Calculated properties

Calculations on a nanosheet of InSb2S4Cl [C2/m] (2 layers) with PET-OMAD-S+D3(BJ) (machine-learned potential) yield a cleavage energy of 0.71 J/m2.